Task: estimate the harmonic transition-state theory on optB88-vdW//rev-vdW-DF2 result for the reaction HCHO* → CH2* + O* on Ru(0001) precovered with 0.6 p-cymene per nm² (1.59 nm² cell, cymene: p-cymene) (remark: the same calculation in rev-vdW-DF2 missed its lab check on clean surfaces' barriers).
Answer: log10 of the forward rate constant in s⁻¹ (200 °C) 4.2, log10 of the forward rate constant in s⁻¹ (300 °C) 5.8, log10 of the forward rate constant in s⁻¹ (400 °C) 7.0 and log10 of the backward rate constant in s⁻¹ (300 °C, per site at unit coverages) -4.1